DFT results

* Fm-3m NaCl(100)/Cmc2_1 Bi2SiO5(100) interface: r2SCAN+rVV10 work of separation 0.728 J/m², shortest distance across 2.29 Å, interface dipole -1.13 eV
* I4_1/amd MoB(001)/Fm-3m SnF3(100) interface: r2SCAN+rVV10 shortest distance across 2.22 Å, interface dipole -0.255 eV
* AlAsSb (Sb fraction 0.625)/Hg0.3125Zn0.6875Se0.3125Te0.6875 on ZnTe(110): HSE06 with spin–orbit coupling hole barrier from the first layer into the second 0.163 eV, calculated first layer's gap 1.47 eV, calculated second layer's gap 1.03 eV
* Fm-3m Cu(100)/P4/mmm FePd(001) interface: r2SCAN+rVV10 work of separation 3.84 J/m², shortest distance across 2.41 Å, contact potential 0.322 eV
* W2B in #140: DFT-PBEsol density 17.27 g/cm³, energy above competing phases -15 meV/atom, states at Fermi level 0.60 per eV per atom; vs measured: density = 17.09 g/cm³ (tetragonal, theoretical (X-ray) density)
* Fm-3m SrCl2(111) on F-43m InAs(110): r2SCAN+rVV10 work of separation 0.380 J/m², shortest distance across 2.59 Å, interface dipole -0.291 eV
* I4/mcm Ta5Ge3(101)/P2_1/c MoO2(10-1) interface: r2SCAN+rVV10 work of separation 3.50 J/m², shortest distance across 1.98 Å, contact potential -0.871 eV
* film of C2/m ZnV2O6(001) on R-3c Al2O3(01-12): r2SCAN+rVV10 with HSE06 band edges valence offset (film less substrate) -0.194 eV, conduction offset (film less substrate) -4.81 eV
* Pnma SrRuO3(100)/F-43m ZnS(110) interface, fit 2: r2SCAN+rVV10 shortest distance across 2.04 Å, interface dipole -0.228 eV
* Nb2CoIr2 in Cmmm: DFT (r2SCAN) density 14.11 g/cm³, energy above competing phases 54 meV/atom, cohesive energy 6.79 eV/atom, states at Fermi level 0.65 per eV per atom
* ErReB4 in #55: DFT (r2SCAN) formation energy -0.67 eV/atom
* R-3m Y2C(0001)/P6_3/mmc Be(0001) interface: r2SCAN+rVV10 work of separation 3.17 J/m², shortest distance across 2.73 Å, contact potential -1.48 eV